Simulation summary

Br3 Cl3 In2 Zr1 (R3) was studied in r2SCAN+rVV10, where its magnetic moment per atom equals 0.00 μB per atom. Within r2SCAN+rVV10, SrAc2Te3S3 (Pmmn) is found to have a magnetic moment per atom of 0.00 μB per atom. ordered Cs₀.₅Rb₀.₅MgH₃ (Fm3̄m) was studied in DFT (r2SCAN), where its magnetic moment per atom equals 0.00 μB per atom. Within DFT (r2SCAN), Br1 I6 Li1 Zn1 (P1) is found to have a magnetic moment per atom of 0.00 μB per atom. Be4 Cu1 V1 (R3̄m) was studied in DFT (r2SCAN), where its magnetic moment per atom equals 0.00 μB per atom. Ge1 Mo1 Ti1 (P4/nmm) was studied in DFT (r2SCAN), where its magnetic moment per atom equals 0.00 μB per atom. Within r2SCAN+U, O2 W1 (P6₃/mmc) is found to have a magnetic moment per atom of 0.00 μB per atom. Within DFT (r2SCAN), BaO (F-43m) is found to have a magnetic moment per atom of 0.00 μB per atom.